Calculated properties

## ZrAuZn4 (P6/mmm), +1.6% biaxial strain in the (11-20) plane
r2SCAN+SOC results
DOS within ~0.2 eV of E_F: 0.395 states/eV per atom